DFT results

LiLaCdTeO<sub>6</sub> (No. 7) by HSEsol => calculated band gap 4.47 eV
NiGaSn (No. 166) by r²SCAN => net magnetic moment 0.00 μB/atom
ZnCo<sub>2</sub>F<sub>6</sub>(110) slab (No. 136) by r²SCAN => surface energy 0.65 J/m2
KMg<sub>6</sub>AlGe<sub>3</sub>O<sub>13</sub>(OH)F (No. 1) by HSE => calculated least direct gap 4.31 eV
MnGa3Nb11WO36 (P1), (001) surface by r²SCAN (remark: may be polar) => surface energy 0.65 J/m2
Rb<sub>2</sub>HgH<sub>4</sub> (No. 11) by derived from HSE06, and from the study of self-trapping (r2SCAN, with the carrier's self-interaction removed) => calculated band gap less the depth of the self-trapped hole's level 0.69 eV
Sc<sub>6</sub>Ni<sub>5</sub>(123) slab (No. 71), treated as non-magnetic by r²SCAN => work function 3.52 eV
MgThN2 (Imma) by r²SCAN => density 7.64 g/cm³, energy above competing phases 72 meV/atom, cohesive energy 5.70 eV/atom
Y<sub>4</sub>N<sub>3</sub>F<sub>3</sub> (No. 199) by r²SCAN => density 4.71 g/cm³, energy above competing phases 189 meV/atom, cohesive energy 6.12 eV/atom
Sc<sub>3</sub>Zr<sub>3</sub>Ni<sub>2</sub>H (No. 8) by r²SCAN (remark: the magnetic order is undecided) => net magnetic moment 0.08 μB/atom
CsBa<sub>7</sub>Ir<sub>12</sub>O<sub>36</sub>(O<sub>2</sub>) (No. 146) by r²SCAN => shear modulus 48 GPa, Young's modulus 125 GPa
potassium bismuthate (KBiO<sub>3</sub>) (No. 148) by r²SCAN => shear modulus 27 GPa, Young's modulus 70 GPa